[DD-RSH-CAM] LiNbO3-type ZnSnO3 (R3c), interstitial Sn (remark: further charges may be stable): (+1/0) level relative to the valence band maximum = 4.36 eV, (+1/0) level's depth below the conduction band minimum = 0.01 eV
[HSE] γ-Ca2SiO4 (Pnma, No. 62), H_i center: (+1/-1) level relative to the valence band maximum = 3.86 eV, (+1/-1) level's depth below the conduction band minimum = 2.09 eV
[r²SCAN with HSE06 band edges] cubic HfV2O7 (Pa-3, No. 205), v_O center, site 24d at 0.06 0.7 0.41 (remark: further charges may be stable): (+2/+1) level relative to the valence band maximum = 3.16 eV, (+2/+1) level's depth below the conduction band minimum = 0.98 eV
[r²SCAN with HSE06 band edges] La4Si2O7Se3 (I41/amd, No. 141), Zr_La center, site 16h at 0 0.01 0.33: (+1/0) level relative to the valence band maximum = 2.21 eV, (+1/0) level's depth below the conduction band minimum = 1.12 eV, (0/-1) level relative to the valence band maximum = 2.59 eV, (0/-1) level's depth below the conduction band minimum = 0.74 eV, (-1/-2) level relative to the valence band maximum = 3.09 eV, (-1/-2) level's depth below the conduction band minimum = 0.24 eV
[r²SCAN with HSE06 band edges] Be4Te3Se (P-4m2, No. 115), Be_i center (remark: further charges may be stable): (+2/+1) level relative to the valence band maximum = 1.36 eV, (+2/+1) level's depth below the conduction band minimum = 1.27 eV, (+1/0) level relative to the valence band maximum = 1.89 eV, (+1/0) level's depth below the conduction band minimum = 0.74 eV
[r²SCAN+rVV10 with HSE06 band edges] V2O5 (C2/m), Cl on O's site, site 4i at 0.15 0 0.48 (remark: further charges may be stable): (+1/0) level relative to the valence band maximum = 2.67 eV, (+1/0) level's depth below the conduction band minimum = 0.47 eV
[DD-RSH-CAM] Sr3Al2As4 (C2/c), Si on Al's site: (+1/0) level relative to the valence band maximum = 1.54 eV, (+1/0) level's depth below the conduction band minimum = 0.37 eV, (0/-1) level relative to the valence band maximum = 1.64 eV, (0/-1) level's depth below the conduction band minimum = 0.27 eV
[HSE] HfZrO4 (Pc, No. 7), H_i center, an ordered alloy: (+1/-1) level relative to the valence band maximum = 4.01 eV, (+1/-1) level's depth below the conduction band minimum = 1.57 eV